Simulation summary

According to DFT (PBEsol), CoPdSi (P63/mmc, hexagonal) has a density of states within about 0.2 eV of the Fermi level of 0.607 states/eV per atom. According to DFT (r2SCAN), TaRuCu2 (Pmmn, orthorhombic) has a density of states within about 0.2 eV of the Fermi level of 0.625 states/eV per atom.